Computed values

Compound	Symmetry	Case	Method	Result
Hf3RhCo2	Cmmm	(010) surface, 13.4 Å film	PBEsol	computed E$_{gap}$ 0.00 eV
La$_{2}$RuNi$_{3}$Si$_{4}$	P$\bar{4}$m2	neutral Si-on-Ni antisite (SiNi) (4-fold site), 30-site supercell	r2SCAN+SOC	D(E) averaged from about 0.4 eV below to about 0.4 eV above E$_{F}$ 0.485 states/eV per atom
ordered In$_{0.625}$Ga$_{0.375}$Se$_{0.625}$S$_{0.375}$	Cm	-	r2SCAN+D3(BJ)	cell length a 33.63 Å; unit-cell edge length b 3.854 Å; c 6.675 Å; cell angle beta (conventional cell) 101.0 °
Sr4Sb2N	I4/mmm	-	PET-OMat-S (machine-learned potential)	minimum optical phonon frequency ω$_{min}$ at the Γ point (imaginary modes negative) 65.37 cm⁻¹